{"compound": "CrTi2HfN4", "space_group": "R3m", "method": "DFT-PBEsol", "cell volume per atom [Å3/atom]": 9.6}
{"compound": "Sr4ZnSi3", "space_group": "Pmm2, #25", "method": "MACE-MPA-0 (machine-learned potential)", "cell volume per atom [Å3/atom]": 28.6}